Simulation summary

formula  symmetry  case  functional  remark  μ_Ta in the PAW sphere at defect charge state q = +1 [μ_B]  μ_Ta in the PAW sphere at defect charge state q = 0 [μ_B]  μ_Ta in the PAW sphere at defect charge state q = -1 [μ_B]
MgAl2O4 spinel  Fd-3m  Ta on Mg's site  DFT (r2SCAN)  the spin is unsure  1.46  1.77  1.08